First-principles data

Sc3FeIn3Ge2 (P-62m), (10-10) surface, 6.1 Å film by DFT-HSE06 -> calculated bandgap 0.0 eV
CaY₃Zr₂N₆ (C2/m, No. 12) by r2SCAN+rVV10+SOC -> density of electronic states g(E) within roughly 0.4 eV on either side of the Fermi level 0.142 states/eV per atom
Sc₂InAl₃N₆ (P-3m1, No. 164) by DFT-HSE06 -> calculated widest gap in the density of states around E_F 2.385 eV, calculated E_LUMO − E_HOMO 2.385 eV
KNa₂SbCl₆ (R3, No. 146), neutral V_Cl (4-fold site), 30-atom supercell, elemental reference states by DFT-PBEsol -> defect formation energy 2.8 eV
Mo₂SSe₂Te, Br_S in a sheet, with 25% bromine by r2SCAN+D3(BJ)-ATM -> cell spin magnetic moment 1 μB, maximum local spin moment 0.569 μB
Ca₂Cu₃AlGe₄ (P-4m2, No. 115) by HSEsol -> density of electronic states g(E) within roughly 0.4 eV on either side of the Fermi level 0.225 states/eV per atom, Hill shear modulus 50.03 GPa, modulus of elasticity (Hill average) 125.4 GPa, C11 137.8 GPa, C12 56.98 GPa, C13 48.51 GPa
Ti3Ga (Pm-3n), neutral Ti-on-Ga antisite, 32-atom cell by DFT-PBEsol -> density of electronic states g(E) within roughly 0.4 eV on either side of the Fermi level 1.266 states/eV per atom
Si₅Ge₃Sn₂ (Imm2, No. 44), neutral Liᵢ, 30-atom supercell, elemental reference states by DFT-PBEsol (remark: doubtful) -> defect formation energy -0.1 eV
La5As4S (Fmmm), Bi substituting for As (site 1 of 2), 1 in 12 by PET-OMat-S (machine-learned potential) -> energy of substitution 1.6 eV
CuAuAgIn₂Sn (Pmm2, No. 25) by DFT-PBEsol -> density of electronic states g(E) within roughly 0.4 eV on either side of the Fermi level 0.347 states/eV per atom, mixing enthalpy with respect to P-4m2 Au₂AgIn₂Sn and P-4m2 Cu₂AgIn₂Sn 4.422 meV per atom
Co₂GaGe₂ (P-3m1, No. 164) by DFT-r2SCAN -> cell parameter a 4.054 Å, cell length c 4.718 Å, calculated density 8.232 g/cm³, average distance from each atom to its closest neighbor 2.375 Å, minimum nearest-neighbour distance 2.357 Å
Ge₆STe₅ (P1, No. 1), neutral V_Ge (site 6 of 6), periodic cell with 24 atoms by DFT-HSE06 -> calculated widest gap in the density of states around E_F 0.694 eV, calculated E_LUMO − E_HOMO 0.000 eV
Hf₃VIr₁₂ (P4/mmm, No. 123), Pd_Ir (site 2 of 5), 1/24 substitution by DFT-r2SCAN -> cell parameter a 3.912 Å, cell length c 15.63 Å, doped-site bond distance d_avg, averaged over the 12 nearest neighbours 2.703 Å, atomic volume change ΔΩ/Ω_0 0.056 %
HgPbSn₄TeSSe₄ (Cmmm, No. 65) by PET-MAD-S 1.6 (machine-learned potential) -> heat of formation -0.4 eV atom⁻¹
SrPtIn₄ (P2₁/m, No. 11), neutral Oᵢ, 24-atom supercell, elemental reference states by DFT-r2SCAN (remark: doubtful: it includes the strain energy of another functional's geometry) -> defect formation energy -2.8 eV
TiNbAlC (P-3m1, No. 164) by DFT-r2SCAN -> density of electronic states g(E) within roughly 0.4 eV on either side of the Fermi level 0.324 states/eV per atom